Computed values

We ran r2SCAN on a Zn atom (with a share of the trapped electrons; neighbours O at 1.94, 2.09 and 2.33 Å; nearest metal Ga at 2.49 Å; 1.63 Å from the defect) at an O vacancy (charge 0; the missing O was bonded to 2 Ga and 1 Zn; nearest metals Zn at 1.6 Å, Ga at 1.7 Å, Ga at 2.3 Å, Ga at 2.8 Å and Zn at 3.7 Å) in amorphous In-Ga-Zn-O (In:Ga:Zn = 1:2:1) (remark: not checked against measurements; a learned potential made the glass; with the core hole its sign may differ) and found that its initial-state Zn 1s binding-energy shift (relative to its element's mean in the defect-free film) is 0.38 eV and its initial-state Zn 1s binding-energy shift (relative to the same atom without the defect) is 0.47 eV.